First-principles data

A nearest-neighbor Ti_Hf–N_i pair in monoclinic HfO2 (charge +1, C1 symmetry, local vibrational mode: the only one) was studied in HSE06 at r²SCAN's lattice (remark: its lab check passed, but had no case like this), where its harmonic wavenumber equals 975 cm-1.
The band of the bend of OH bonded to Hf and Si (one mode per cell) at the reacting site after the step Hf-O-H* + HfCl4 → Hf-O-HfCl3* + HCl (earlier: HfCl4 binds at O-H and loses Cl as HCl, then H2O replaces the grafted group's Cl with OH, releasing HCl (three times)) on (101)-oriented alpha-cristobalite SiO2 with 4.9 Q3 Si-OH surface sites per nm² (A_cell = 1.6 nm²) was studied in rev-vdW-DF2 (remark: such values missed their lab check in r2SCAN+rVV10; the product may have lower forms), where its harmonic wavenumber equals 1094 cm-1.
Within HSE06 at r²SCAN's lattice, Mg on Si's site next to interstitial H in beta-Si3N4 (P63/m) (charge -1, C1 symmetry, local vibrational mode: the 3rd highest of 3 found about its light atoms, mostly of atoms other than the defect's H, in a phonon gap) (remark: its lab check passed, but had no case like this; further local modes may be missing; may lie within the host's longitudinal optical band) is found to have a harmonic wavenumber of 768 cm-1.
Within rev-vdW-DF2, the band of the bend of SiH bonded to three Si (2 modes per cell) at the reacting site after the step SiH2Cl2(g) → SiHCl2* + H* (at the two atoms of one dimer (bare Si and bare Si)) on clean (2 × 1) Si(001) surface (A_cell = 2.4 nm²) (remark: the product may have lower forms) is found to have a harmonic wavenumber (intensity-weighted mean) of 591 cm-1.
A nearest-neighbor N_C–N_i pair in 4H-SiC (4H polytype, charge 0, Cs symmetry, local vibrational mode: the 3rd highest of 5) was studied in HSE06 at r²SCAN's lattice, where its harmonic wavenumber equals 1029 cm-1.
The band of the bend of OH bonded to three Al (the higher in wavenumber of 2 such; 7 modes per cell) on chlorinated α-Al2O3(0001), with 5.1 terminal Cl and 5.1 bridging OH per nm² (A_cell = 1.4 nm²) was studied in r²SCAN+rVV10 (remark: such values missed their lab check in r2SCAN+rVV10), where its harmonic wavenumber (intensity-weighted mean) equals 1092 cm-1 and its harmonic wavenumber with D in place of H equals 820 cm-1.
gaseous Zn(NCO) (name: (isocyanato)zinc) was studied in ωB97X-D3(BJ), where its harmonic wavenumber (mode 1 of 6 in ascending order) equals 63 cm-1, its harmonic wavenumber (mode 2 of 6 in ascending order) equals 438 cm-1, its harmonic wavenumber (mode 3 of 6 in ascending order) equals 653 cm-1, its harmonic wavenumber (mode 4 of 6 in ascending order) equals 667 cm-1, its harmonic wavenumber (mode 5 of 6 in ascending order) equals 1435 cm-1 and its harmonic wavenumber (mode 6 of 6 in ascending order) equals 2331 cm-1.
gaseous Mo(O)HCl⁻ (doublet, anion of: chlorohydridooxomolybdenum) was studied in ωB97X-D3(BJ), where its harmonic wavenumber (mode 1 of 6 in ascending order) equals 163 cm-1, its harmonic wavenumber (mode 2 of 6 in ascending order) equals 284 cm-1, its harmonic wavenumber (mode 3 of 6 in ascending order) equals 334 cm-1, its harmonic wavenumber (mode 4 of 6 in ascending order) equals 600 cm-1, its harmonic wavenumber (mode 5 of 6 in ascending order) equals 1048 cm-1 and its harmonic wavenumber (mode 6 of 6 in ascending order) equals 1706 cm-1.
A nearest-neighbor As_C–C_i pair in cubic diamond (C) (charge 0, Cs symmetry, local vibrational mode: the 4th highest of 4 found about its light atoms) was studied in r2SCAN (remark: the defect's name may not fit its relaxed structure; the defect has a further local mode, which wasn't calculated), where its harmonic wavenumber equals 1442 cm-1 and its harmonic wavenumber (¹³C in place of ¹²C at the defect's C) equals 1428 cm-1.
Within ωB97X-D3(BJ), gaseous BrCN⁺ (doublet, cation of: cyanogen bromide) is found to have a harmonic wavenumber (mode 1 of 4 in ascending order) of 313 cm-1, a harmonic wavenumber (mode 2 of 4 in ascending order) of 362 cm-1, a harmonic wavenumber (mode 3 of 4 in ascending order) of 678 cm-1 and a harmonic wavenumber (mode 4 of 4 in ascending order) of 2021 cm-1.
gaseous NiO2⁺ (doublet, cation of: nickel dioxide) was studied in ωB97X-D3(BJ), where its harmonic wavenumber (mode 1 of 4 in ascending order) equals 117 cm-1, its harmonic wavenumber (mode 2 of 4 in ascending order) equals 118 cm-1, its harmonic wavenumber (mode 3 of 4 in ascending order) equals 372 cm-1 and its harmonic wavenumber (mode 4 of 4 in ascending order) equals 579 cm-1.
Within r2SCAN, C_O in monoclinic ZrO2 (No. 14) (charge -2, at a 4-fold site of O, C1 symmetry, local vibrational mode: the only one) (remark: its lab check passed, but had no case like this; may lie within the host's longitudinal optical band) is found to have a harmonic wavenumber of 828 cm-1.
Within r2SCAN, a nearest-neighbor Mn_Ga–H_i pair in hexagonal GaN (charge 0, C3v symmetry, local vibrational mode: the highest of 3, mainly a stretch of N-H) is found to have a harmonic wavenumber of 3399 cm-1, a harmonic wavenumber (D in place of the defect's H) of 2473 cm-1 and a harmonic wavenumber (¹⁵N in place of ¹⁴N at an N 1.02 Å from the defect's H) of 3392 cm-1.
Within HSE06 at r²SCAN's lattice, a nearest-neighbor V_Zn–H_i pair in wurtzite ZnO (charge -1, Cs symmetry, local vibrational mode: the highest of 5 found about its light atoms, mainly a stretch of O-H) (remark: further local modes may be missing) is found to have a harmonic wavenumber of 3581 cm-1.
Within ωB97X-D3(BJ), gaseous Hf(SH)⁺ (singlet, cation of: (sulfanyl)hafnium) is found to have a harmonic wavenumber (mode 1 of 3 in ascending order) of 315 cm-1, a harmonic wavenumber (mode 2 of 3 in ascending order) of 492 cm-1 and a harmonic wavenumber (mode 3 of 3 in ascending order) of 2606 cm-1.
Within ωB97X-D3(BJ), gaseous CaF2⁺ (doublet, cation of: calcium difluoride) is found to have a harmonic wavenumber (mode 1 of 3 in ascending order) of 314 cm-1, a harmonic wavenumber (mode 2 of 3 in ascending order) of 380 cm-1 and a harmonic wavenumber (mode 3 of 3 in ascending order) of 560 cm-1.
Within r2SCAN, a nearest-neighbor H_i–H_i pair in molybdenite (MoS2) (No. 194) (2H polytype, at the measured lattice, charge 0, Ci symmetry, local vibrational mode: the 3rd highest of 4, mainly a rattling of the whole H2 molecule) is found to have a harmonic wavenumber of 642 cm-1 and a harmonic wavenumber (D in place of H at both of the defect's H) of 488 cm-1.